Calculated properties

pyrite-type RuS2 (Pa-3), at 300 K; r²SCAN; third- to second-order force ratio F_3/F_2 in percent at classical thermal displacements: 9; four-phonon percentage of the total scattering rate of heat-carrying phonons: 2; Wigner coherence term as a percentage of total κ_L: 1
Nb3S4 (P6_3/m), at T = 600 K; r²SCAN; third- to second-order force ratio F_3/F_2 in percent at classical thermal displacements: 21; four-phonon percentage of the total scattering rate of heat-carrying phonons: 6; Wigner coherence term as a percentage of total κ_L: 4
BaInAlTe4 (P4/nbm), at 600 K; r2SCAN+rVV10; third- to second-order force ratio F_3/F_2 in percent at classical thermal displacements: 28; four-phonon percentage of the total scattering rate of heat-carrying phonons: 14; Wigner coherence term as a percentage of total κ_L: 10
La3TeO9B (P6_3), at T = 300 K; r²SCAN; third- to second-order force ratio F_3/F_2 in percent at classical thermal displacements: 13; four-phonon percentage of the total scattering rate of heat-carrying phonons: 6; Wigner coherence term as a percentage of total κ_L: 13
BaPr2PdO5 (P4/mbm), at 600 K; r²SCAN; third- to second-order force ratio F_3/F_2 in percent at classical thermal displacements: 22; four-phonon percentage of the total scattering rate of heat-carrying phonons: 23; Wigner coherence term as a percentage of total κ_L: 34
MgV2O10P2 (P2_1/c), at T = 600 K; r2SCAN+U; third- to second-order force ratio F_3/F_2 in percent at classical thermal displacements: 19; four-phonon percentage of the total scattering rate of heat-carrying phonons: 13; Wigner coherence term as a percentage of total κ_L: 24
AuCrSe4 (P2/m), at 300 K; r²SCAN; third- to second-order force ratio F_3/F_2 in percent at classical thermal displacements: 17; four-phonon percentage of the total scattering rate of heat-carrying phonons: 6; Wigner coherence term as a percentage of total κ_L: 0.00
Ni2MnTi3P6O24 (R3), at T = 300 K; r2SCAN+U; third- to second-order force ratio F_3/F_2 in percent at classical thermal displacements: 13; four-phonon percentage of the total scattering rate of heat-carrying phonons: 19; Wigner coherence term as a percentage of total κ_L: 31
RhOF (Pmmn), at 300 K; r2SCAN+rVV10; third- to second-order force ratio F_3/F_2 in percent at classical thermal displacements: 14; four-phonon percentage of the total scattering rate of heat-carrying phonons: 12; Wigner coherence term as a percentage of total κ_L: 0.00
SrSiF (R-3m), at T = 600 K; r²SCAN; third- to second-order force ratio F_3/F_2 in percent at classical thermal displacements: 28; four-phonon percentage of the total scattering rate of heat-carrying phonons: 11; Wigner coherence term as a percentage of total κ_L: 4
WY6O12 (R-3), at T = 300 K; r²SCAN; third- to second-order force ratio F_3/F_2 in percent at classical thermal displacements: 15; four-phonon percentage of the total scattering rate of heat-carrying phonons: 8; Wigner coherence term as a percentage of total κ_L: 12
ZnMg2O3 (Cc), at T = 300 K; r²SCAN; third- to second-order force ratio F_3/F_2 in percent at classical thermal displacements: 19; four-phonon percentage of the total scattering rate of heat-carrying phonons: 4
Tm2Si2O7 (C2/m), at T = 300 K; r²SCAN; third- to second-order force ratio F_3/F_2 in percent at classical thermal displacements: 13; four-phonon percentage of the total scattering rate of heat-carrying phonons: 11; Wigner coherence term as a percentage of total κ_L: 3
MnCsCl3 (R-3m), at T = 300 K; r2SCAN+U+rVV10; third- to second-order force ratio F_3/F_2 in percent at classical thermal displacements: 27; four-phonon percentage of the total scattering rate of heat-carrying phonons: 14; Wigner coherence term as a percentage of total κ_L: 28
orthorhombic Mo3Gd2O12, at T = 300 K; r²SCAN; third- to second-order force ratio F_3/F_2 in percent at classical thermal displacements: 14; four-phonon percentage of the total scattering rate of heat-carrying phonons: 38; Wigner coherence term as a percentage of total κ_L: 61
HgCs2Se2 (Pbam), at T = 300 K; r2SCAN+rVV10; third- to second-order force ratio F_3/F_2 in percent at classical thermal displacements: 27; four-phonon percentage of the total scattering rate of heat-carrying phonons: 12; Wigner coherence term as a percentage of total κ_L: 16
Zn3P2S8 (P-4n2), at T = 600 K; r²SCAN; third- to second-order force ratio F_3/F_2 in percent at classical thermal displacements: 23; four-phonon percentage of the total scattering rate of heat-carrying phonons: 18; Wigner coherence term as a percentage of total κ_L: 11
Nd2SiO4Se (Pbcm), at T = 600 K; r²SCAN; third- to second-order force ratio F_3/F_2 in percent at classical thermal displacements: 20; four-phonon percentage of the total scattering rate of heat-carrying phonons: 11; Wigner coherence term as a percentage of total κ_L: 24
Sr4SnO6 (R-3c), at 300 K; r²SCAN; third- to second-order force ratio F_3/F_2 in percent at classical thermal displacements: 17; four-phonon percentage of the total scattering rate of heat-carrying phonons: 8; Wigner coherence term as a percentage of total κ_L: 13
magnesite (MgCO3), at T = 600 K; r²SCAN; third- to second-order force ratio F_3/F_2 in percent at classical thermal displacements: 18; four-phonon percentage of the total scattering rate of heat-carrying phonons: 21; Wigner coherence term as a percentage of total κ_L: 8
FeMgSiO4 olivine, at T = 600 K; r2SCAN+U; third- to second-order force ratio F_3/F_2 in percent at classical thermal displacements: 20; four-phonon percentage of the total scattering rate of heat-carrying phonons: 14; Wigner coherence term as a percentage of total κ_L: 21
Ga3In2P3S3 (Pmm2), at T = 600 K; r²SCAN; third- to second-order force ratio F_3/F_2 in percent at classical thermal displacements: 24; four-phonon percentage of the total scattering rate of heat-carrying phonons: 33; Wigner coherence term as a percentage of total κ_L: 5
AlYBa2S5 (Cmc2_1), at T = 300 K; r2SCAN+rVV10; third- to second-order force ratio F_3/F_2 in percent at classical thermal displacements: 19; four-phonon percentage of the total scattering rate of heat-carrying phonons: 7; Wigner coherence term as a percentage of total κ_L: 4
AlCuLa2S5 (Cmc2_1), at T = 300 K; r²SCAN; third- to second-order force ratio F_3/F_2 in percent at classical thermal displacements: 18; four-phonon percentage of the total scattering rate of heat-carrying phonons: 11; Wigner coherence term as a percentage of total κ_L: 11